Simulation summary

3C-SiC (F-43m), Bi on C's site, charge +1
functional: PBEsol (partly with r2SCAN force constants) + T-matrix
remark: not checked against measurements; the defect's scattering is probably a little low; a charged defect's resonance can depend on the cell's size
lowest phonon scattering resonance frequency (sharp or broad) from phase-shift analysis: 2.9 THz

wurtzite AlN, Mn incorporated on the Al sublattice, q = -1, spin state 2S = 5
functional: HSE06 (partly with r2SCAN force constants) + T-matrix
remark: not checked against measurements; the defect's scattering is probably a little low; a charged defect's resonance can depend on the cell's size; leaves out scattering by the defect's spin or reorientation
lowest phonon scattering resonance frequency (sharp or broad) from phase-shift analysis: 5.2 THz

ZnInGaO4 (R3m), Mn on Zn's site, ordered model, charge +3, 2 unpaired electrons
functional: PBEsol (partly with r2SCAN force constants) + T-matrix
remark: not checked against measurements; the defect's scattering is probably a little low; a charged defect's resonance can depend on the cell's size; leaves out scattering by the defect's spin or reorientation; the real, disordered material conducts heat much less well
lowest phonon scattering resonance frequency (sharp or broad) from phase-shift analysis: 2.1 THz

alpha-Al2O3 (R-3c), P on Al's site, charge -2, P relaxed off the site
functional: HSE06 (partly with r2SCAN force constants) + T-matrix
remark: not checked against measurements; the defect's scattering is probably a little low; a charged defect's resonance can depend on the cell's size
lowest phonon scattering resonance frequency (sharp or broad) from phase-shift analysis: 3.2 THz

zinc-blende GaAs, C incorporated on the Ga sublattice, electrically neutral, paramagnetic with 1 unpaired e⁻
functional: r2SCAN + T-matrix
remark: not checked against measurements; leaves out scattering by the defect's spin or reorientation; the change in the bonds probably reaches beyond the atoms calculated
lowest phonon scattering resonance frequency (sharp or broad) from phase-shift analysis: 3.5 THz